Computed values

- CaIr3 (space group P3m1): DFT (r2SCAN) volume per atom 17.3 Å³/atom